NiRb₂Te₂ [Immm], (0 1 0) slab, 8.2 Å film by PBE => E_vac − E_VBM 3.49 eV
BiLiSeTe [Pmn2₁], (1 0 0) slab, 4.5 Å film by LDA => E_vac − E_VBM 5.07 eV
ZnSO₄ [I4̄], (1 0 0) slab, 5.0 Å film by PBEsol => E_vac − E_VBM 8.25 eV
BaHCl [P4/nmm], (1 0 0) slab, 6.5 Å film by HSE06@PBE => E_vac − E_VBM 5.17 eV
GaS [R3̄m], ultrathin sheet, 3 layers by HSE06@PBE => E_vac − E_VBM 6.22 eV; vs expt.: GaS (P63/mmc): ionisation energy 6.5 eV
trigonal NbLiO₃, (112̄0) slab, 5.2 Å film by PBE => E_vac − E_VBM 6.74 eV
Al2NP [R3m], (11-20) surface, 5.2 Å film by PBE => E_vac − E_VBM 5.21 eV
Hf2Zr2Se3STe4, sheet by r2SCAN => E_vac − E_VBM 5.10 eV
Hf2ZrS6 [C2/m], sheet, 1 layer by LDA => E_vac − E_VBM 6.54 eV
ZrSrO₃ [Pnma], (0 0 1) slab, 8.6 Å film by HSE06@PBE => E_vac − E_VBM 6.96 eV
AlSc₂N₃ [I4/mmm], (0 0 1) slab, 6.5 Å film by PW91 => E_vac − E_VBM 3.06 eV
ordered Ga₀.₅Al₀.₅As₀.₇₅Sb₀.₂₅ [R3m], (112̄0) slab, 10.4 Å film by HSE06 => E_vac − E_VBM 5.36 eV